Computed values

At the r2SCAN level, GaSrAsTe in Cmc2$_{1}$ shows a r2SCAN electronic dielectric constant of 9.21.

At the r2SCAN level, AlYF$_{6}$ in R$\bar{3}$ shows a r2SCAN electronic dielectric constant of 1.95.

According to r2SCAN, Ga$_{6}$CdAs$_{4}$Se$_{4}$ in P$\bar{4}$2m has a r2SCAN electronic dielectric constant of 8.74.

According to r2SCAN, ilmenite sodium metaniobate has a r2SCAN electronic dielectric constant of 3.75.